Simulation summary

Sc2In3AlN6 [Cm], neutral point defect Al_In (site 2 of 3), 24-site supercell by HSE06 => calculated maximum bandgap in the neighbourhood of the Fermi energy 2.644 eV, calculated energy of the lowest unoccupied state relative to the highest occupied state 2.644 eV
TlNbOF4 [C2], point defect Ge_Nb, 1 out of 4 by SOGGA => calculated maximum bandgap in the neighbourhood of the Fermi energy 2.995 eV, calculated energy of the lowest unoccupied state relative to the highest occupied state 0.426 eV